crystal, space group, functional, remark, mixing energy relative to Cd2SnO4 and Mg2SnO4 in the Pbam structure [meV atom⁻¹]
Mg3CdSn2O8, Pm, DFT-LDA, doubtful: it includes the strain energy of another functional's geometry, 19.59